Calculated properties

Task: estimate the r2SCAN result for a Ga atom (bonded to 4 O; 3.95 Å from the defect) at an O vacancy (charge 0; the missing O was bonded to 2 In and 1 Ga; nearest metals Ga at 1.7 Å, In at 1.9 Å, In at 2.7 Å, In at 3.5 Å and In at 3.6 Å) in amorphous InGaZnO4 (remark: such values missed their lab check; a learned potential made the glass).
Answer: ⁷¹Ga NMR quadrupolar coupling parameter C_Q -12.4 MHz and asymmetry parameter η of the electric field gradient tensor 0.74

Q: What does r2SCAN with semicore states give for a Ga atom (bonded to 4 O at 1.83 to 1.86 Å) in glassy Ga2O3 (defect-free, quenched sample 3) (remark: such values missed their lab check; a learned potential made the glass)?
A: The ⁷¹Ga NMR quadrupolar coupling parameter C_Q is 30.8 MHz.